ωB97X-D3(BJ) predicts that the reactant complex of the gas-phase abstraction Rh(EtCp)(CO)2 + OH → Rh(cyclo[C(CHCH3)CHCHCHCH])(CO)2 + H2O (doublet) has a S_rel (298 K, 1 bar, separated reactants as zero) of -134.7 J/(mol K), a length of the additional Rh-O bond between the two reactants of 2.31 Å, a bond order (Mayer) of the additional Rh···O bonding interaction between the reactants of 0.60, a net Hirshfeld charge on the first reactant moiety of 0.34 e and a net spin population (α − β) on the first reactant moiety of 0.64. DFT (r2SCAN) gives cleavage through a sheet of Zr on Ru sites in the (0001) plane of Ru in P63/mmc (3.95 Zr per nm² or 1 per 4 primitive cells of the plane, neutral cell, cut between atomic planes 2.13 Å apart) (remark: not checked against measurements) a change in rigid work of separation per Zr atom relative to the pure crystal of -0.70 eV, a maximum traction under rigid separation of 35.4 GPa and a relative change in cohesive strength (peak traction) vs. the pure crystal of -10.6 %. r2SCAN+rVV10//rev-vdW-DF2 gives the reaction Ni(tmeda)Cl2(g) + H2O2(g) → Ni(s) + tmeda(g) + O2(g) + 2 HCl(g) (tmeda: tetramethylethylenediamine) (remark: this method missed its lab check, putting depositions too far uphill) a ΔEel for the reaction of 2.75 eV, a reaction free energy at 200 °C with each gas at 1 bar of 0.96 eV, a reaction free energy at 300 °C with each gas at 1 bar of 0.65 eV and a reaction free energy at 400 °C with each gas at 1 bar of 0.35 eV. r2SCAN ΔSCF on r2SCAN+rVV10 geometries predicts that a surface Cu atom (bonded to 9 Cu, and to N of the adsorbate; 0.1 Å above the adsorbate-free surface's top heavy atom; one of 3 alike) beside the adsorbed product of the step NMe2* → NMe* + CH3* (earlier: NMe2 is adsorbed alone) on bare Cu(111) (coverage 1.14 per nm²) (remark: its lab check passed, but had no case like this; the product may have lower forms) has a binding energy of the Cu 2p3/2 photoemission line (zero at the Fermi level, calibrated using one measured line) of 932.57 eV, an EB(Cu 2p3/2) − EB(substrate Cu 2p3/2) of -0.23 eV, an initial-state component of the Cu 2p3/2 binding energy shift with respect to the substrate line of 0.02 eV and a Cu 2p3/2 XPS shift due to final-state effects, measured from the substrate's own peak of -0.25 eV. PBEsol ΔSCF on r2SCAN+rVV10 geometries predicts that a C atom (in C3H9Si; bonded to 3 H and Si; one of 3 alike) of reacted SiMe3Cl (split into C3H9Si (on O) and Cl (on Al)) on bare a-Al₂O₃ (at a coverage of 0.90/nm²) (remark: not checked against measurements; one small patch, and a learned potential made the glass; other products may be lower) has a ΔBE(C 1s) vs. C bonded to 3 H and 1 Si in Me3SiCl(g) of -0.55 eV. PBEsol on rescaled r2SCAN geometries predicts that a pair of Ru atoms, each substituting for Al, in cubic Al in Fm3̄m (108-site cell, d_pair = 4.83 Å, site-to-site distance 4.88 Å, 2 host neighbors in common) (remark: the same calculation in r2SCAN missed its lab check on indium's pairs in Cu and Ag; the interaction reaches far, so further shells and periodic images may matter; may not be converged with the k-mesh) has an Eb (positive if bound) of 0.082 eV. rev-vdW-DF2 gives an ordered monolayer of the carboxylic acid C7H6O2 (R-COOH → RCOO* + H*, R = phenyl, H* on a surface anion) on adsorbate-free rutile-type SnO₂(110) (3.11 molecules/nm², 2 per cell) (remark: this kind of calculation missed its lab check; sensitive to the slab's thickness; such tilts were far too large) a mean θ_tilt (tail axis to surface normal) of 23 degrees. r2SCAN+rVV10 predicts that the Oᵢ defect in rock-salt PbSe has a shortest O–Se separation, defect charge 0 of 1.83 Å. HSE06 on r2SCAN geometries predicts that a Zn atom (bonded to 4 O; 3.39 Å from the defect) at an O vacancy with one H 3.5 Å away (charge -1; as H on metal; the missing O was bonded to 3 In and 1 Zn; the metals nearest to the vacant site are Zn at 1.5 Å, Zn at 1.7 Å, Zn at 1.8 Å, Zn at 2.4 Å and Zn at 3.2 Å) in non-crystalline InGaZnO₄ (remark: such values missed their lab check; a learned potential made the glass; metals trap two of the electrons, and in HSE06 such forms are almost never as stable as charge +1; includes a lasting rearrangement of the glass) has an electric quadrupole interaction constant C_Q(⁶⁷Zn) of -20.2 MHz. RPBE//rev-vdW-DF2 predicts that NiCp(NO) adsorbed on Ni/Si-terminated NiSi(111) precovered with 1.9 (Cp) per nm² (1.54 nm² cell) (remark: the same calculation in rev-vdW-DF2 missed its lab check on clean surfaces) has a binding energy to the surface (negative if bound) of -1.01 eV. DFT (r2SCAN) gives a Ga dangling bond (backed by three N) near the interface of SiO2 on the polar faces of GaN (0.7 Å into the GaN from interface 1, the Ga face, (0001), of GaN against SiO2, total charge 0, reaction: among the atoms of Ga-H + HF, a step that breaks Ga-H and F-H and forms Ga-F, Ga-H and H-H) (remark: one path at one site in one model; an end point may not be fully relaxed; the path dips below its end; not checked against measurements) a product-state energy referenced to the isolated neutral passivated defect and gaseous HF of -0.69 eV. PW6B95-D3(BJ)//ωB97X-D3(BJ) gives the reaction of RuCl₄ with HCOOH to form Ru(HCOO)Cl₃ and HCl in the gas phase (remark: the same calculation in ωB97M-V missed its lab check on activation energies; a ground state's spin is unsure) a transition-state enthalpy relative to the separated reactants at 298 K for the triplet pathway of 23.8 kJ mol⁻¹. r2SCAN + T-matrix and Boltzmann transport gives the Zr_In defect in hexagonal InN (q = +1, defect density 1×10²⁰ cm⁻³, without phonon-carrier scattering, orientational average) (remark: this method missed its lab check on dopants that give free carriers) a LTC at 300 K with the defect modelled solely by its mass difference ΔM of 105 W m-1 K-1. rev-vdW-DF2 with HSE06 band edges gives the Hf_Dy defect in cubic Dy₂O₃ in Ia3̄ (at the 8a Wyckoff position, CN = 6 (O), d_avg = 2.28 Å, Δμi = 0 for all exchanged species, referenced to the pure elements) (remark: a lower state may be missing; the guest's 4f shell is frozen; not checked against measurements) a formation energy with the Fermi level at midgap of -0.70 eV. harmonic transition-state theory on optB88-vdW//rev-vdW-DF2 gives the reaction Mo(HBr)(NH2)Br* → Mo(NH2)Br* + HBr* on Mo/N-terminated β-Mo2N(001) (remark: the same calculation in rev-vdW-DF2 missed its lab check on barriers; the program warned about an electronic state) a log10 kb (s⁻¹ per site, unit coverages) at 300 °C of 11.0. DFT (r2SCAN) predicts that N on O's site next to W on Hf's site in HfZrO4 in Pc (an ordered alloy, in its lowest form at each charge) (remark: the supercell may bias an open shell's anisotropy; not checked against measurements) has a lowest principal value of the elastic dipole tensor for q = -1, EF = E_VBM (positive = expansive) of -2.9 eV, an intermediate principal component of the defect elastic dipole in charge state -1, Fermi energy at the valence-band maximum, positive for a defect that expands the host of 2.1 eV and a maximum principal elastic dipole, charge -1, EF − E_VBM = 0 (positive for expansion) of 2.7 eV.